Calculations on the GaPd₂Sc(112̄0) surface [P6₃/mmc] (10.6 Å slab) with r2SCAN meta-GGA yield an electron work function of 4.2 eV.
With r2SCAN meta-GGA, we obtain for the (110) surface of Hf3Ni2Si4 [C2/m] (10.7 Å film) an E_surf of 2.0 J/m².
Calculations on a neutral Se-site vacancy (V_{Se}) (site 4 of 5) in a sheet of Ga₆Se₅S (supercell of 36 atoms) with DFT-LDA yield an electron affinity of 4.7 eV.
Calculations on Ca2Ag4Al5 [Fmmm] with vdW-DF2 yield a mean density of states in a window of roughly ±0.4 eV centred on E_F of 0.337 states/eV per atom.
Calculations on Al₃Co₂Rh [P4/mmm] with GGA-PBEsol yield a heat of formation of -0.8 eV/atom.
Calculations on ZnAg₂SiS₄ [Pmn2₁] with PET-OMat-S (machine-learned potential) yield a K_0 of 59 GPa.
Calculations on the (10-10) surface of BaPdAg2Ga4 [R-3m] (5.1 Å film) with MACE-MPA-0 (machine-learned potential) yield an E_surf of 0.6 J/m².
Calculations on Ni substituting for Al in MoAl12 [Im-3] (8.33% Ni) with GGA-PBEsol yield a mean density of states in a window of roughly ±0.4 eV centred on E_F of 0.503 states/eV per atom.